According to r²SCAN+rVV10, triclinic Ni12AlAgCu2 [P-1] has a net magnetic moment of 0.4 μB/atom.

At the r2SCAN level, a (001) film of CrRh2 (approximately 11 Å thick, with V on the outermost Cr sites) shows a work function of 5.0 eV.